First-principles data

Formula, Space group, Method, Remark, Mean nearest-neighbour distance of F [Å]
AgCl5FTe, #107, DFT (r2SCAN), doubtful, 1.995